Computed values

decomposition of surface-bound HCOOH to surface-bound HCOO and H on Mo(110) with 10.7 coadsorbed F atoms per nm², 1.12 nm² cell; r²SCAN+rVV10//rev-vdW-DF2 (remark: the same calculation in rev-vdW-DF2 missed its lab check on clean surfaces' barriers; the layer has a lower arrangement that the search missed; the barrier may be too high, as the path starts above the reactants' lowest state; any barrier to entering the layer is left out); transition-state energy relative to the gas-phase reactant -0.75 eV